Task: estimate the PBE0 result for CaSbO$_{3}$ (space group R$\bar{3}$) (shear strain of +1.5% between the [11$\bar{2}$0] and [0001] directions).
Answer: computed direct band gap 3.784 eV and 50th-percentile optical transition energy 8.471 eV

Task: estimate the HSE06 result for NiSrSO$_{6}$ (space group P312).
Answer: lattice parameter along the a axis 4.677 angstrom, unit-cell edge length c 5.376 angstrom, mass per unit volume 4.473 g/cm³, mean NN distance 1.762 angstrom, shortest Ni–neighbor distance in the first coordination shell 1.847 angstrom and first-shell Ni bond distance (max.) 1.847 angstrom